Simulation summary

With DFT (r2SCAN), we obtain for tetragonal Mg3IrPt2 (space group P4/mmm) (remark: metallic, and in good metals electrons carry most of the heat) a bulk over shear modulus of 3.83, a longitudinal sound speed of 4.02 km/s, a transverse sound speed of 1.77 km/s, a mean sound speed of 2.00 km/s, a Debye temperature of 240 K and a minimum lattice thermal conductivity of 0.69 W/(m K).

Calculations on rhombohedral Cu3TaSe3S (space group R3m) with DFT (r2SCAN) yield a field gradient Vzz (Cu) of -1.50 ×10²¹ V/m², a field gradient's asymmetry (Cu) of 0.13, a quadrupole coupling size (Cu) of 8.00 MHz, a highest NQR line (Cu) of 4.01 MHz, a field gradient Vzz (Ta) of -2.51 ×10²¹ V/m² and a field gradient's asymmetry (Ta) of 0.00.

Calculations on tetragonal Pt2AgAu9 (space group P4/mmm) with DFT (r2SCAN) yield a width of hyperbolic range of 0.00 eV and a mean interband ε2 from 800 to 2500 nm of 28.

Calculations on monoclinic Pd2Cu4Au3 (space group C2/m) with DFT (r2SCAN) yield a colour CIELAB (L*) of 82, a colour CIELAB (a*) of 0.00, a colour CIELAB (b*) of 6 and a colour CIELAB (C*) of 6.

With DFT (r2SCAN), we obtain for Tc3P (space group I-42m) a states at the Fermi level of 0.64 per eV per atom.

Calculations on trigonal RbHgRuBr6 (space group P312) with r²SCAN+rVV10 yield an electron density of states mass of 3.7 m_e, an effective density of conduction states at 300 K of 1.8e+20 per cm³, a distance to the next conduction band of its spin of 1.35 eV, a hole mass of 7.6 m_e, a hole density of states mass of 8.2 m_e and an effective density of valence states at 300 K of 5.8e+20 per cm³.

With r²SCAN+rVV10, we obtain for cubic Cs2AgYbBr6 (space group Fm-3m) a volume of 34 Å³ per atom.

With DFT (r2SCAN), we obtain for monoclinic YbNb(PO4)2 (space group C2/m) a nearest neighbours (P–O) of 1.50 Å, a nearest neighbours (Nb–O) of 1.99 Å and a nearest neighbours (Yb–O) of 2.30 Å.

With DFT (r2SCAN), we obtain for tetragonal Nb2WMn (space group P4/mmm) a plasma frequency of 4.62 eV, a rms Fermi velocity of 5.23 ×10⁵ m/s, a resistivity times mean free path of 12.6 ×10⁻¹⁶ Ω m², a lowest plasma frequency of 3.20 eV, a highest plasma frequency of 5.19 eV and a resistivity times mean free path along best axis of 9.97 ×10⁻¹⁶ Ω m².

Calculations on Ni3GeS (space group Pmc21) with DFT (r2SCAN) yield a field gradient Vzz (Ge) of 11.9 ×10²¹ V/m², a field gradient's asymmetry (Ge) of 0.19, a quadrupole coupling size (Ge) of 56.5 MHz, a highest NQR line (Ge) of 9.39 MHz, a field gradient Vzz (S) of 1.21 ×10²¹ V/m² and a field gradient's asymmetry (S) of 0.81.

Calculations on orthorhombic CoGa2IO8 (space group Cmmm) with DFT (r2SCAN) yield a volume of 10 Å³ per atom.

Calculations on orthorhombic Ag(NH3)CN (space group Pbcm) with r²SCAN+rVV10 shifted to the HSE06 gap yield a refractive index at long wavelengths of 1.92, an electronic permittivity of 3.70, a refractive index at 589 nm of 2.01, a birefringence at long wavelengths of 0.091, a birefringence at 589 nm of 0.096 and a Abbe number of 14.

With DFT (r2SCAN), we obtain for tetragonal Ti3CrIr12 (space group P4/mmm) a mean Bader basin volume (Ti) of 8.3 Å³, a mean Bader basin volume (Cr) of 8.7 Å³ and a mean Bader basin volume (Ir) of 16.1 Å³.

Calculations on rhombohedral TbHICl (space group R3m) with r²SCAN+rVV10 yield a volume of 23 Å³ per atom.

Calculations on CaFe4Sn6 (space group I-42m) with DFT (r2SCAN) yield a nearest neighbours (Fe–Fe) of 2.46 Å, a nearest neighbours (Fe–Sn) of 2.60 Å and a nearest neighbours (Ca–Sn) of 3.30 Å.

Calculations on monoclinic Rb3HfS3 (space group C2/m) with r²SCAN+rVV10 yield a hole mass (at 4° from the normal to the bc plane) of 0.46 m_e and a hole mass (at 4° from c) of 1.6 m_e.